Simulation summary

Compound; Symmetry; System; Method; Remark; Integrated spin magnetization in the atom's Voronoi volume [electrons]
HfO2; Pca21; Zr on Hf's site next to a vacancy of O, charge +1, spin 1/2, on the O site with 3 Hf at a mean 2.10 Å, about C1 symmetry, nucleus: Hf with 6 O at 2.03 to 2.18 Å, 3.88 Å from the atom with the most spin; r2SCAN on HSE06 geometries; the electron may be partly the host's own; 0.181